Formula & Space group & Functional & Mass density [g/cm³] & Energy above the convex hull of competing phases [meV/atom] & Cohesive energy (E$_{coh}$) [eV/atom] & Total density of states (TDOS) at E$_{F}$ [per eV per atom] \\
\hline
monoclinic Os$_{2}$Ga$_{5}$Si & Pc & r2SCAN & 9.02 & 93 & 4.61 & 0.37 \\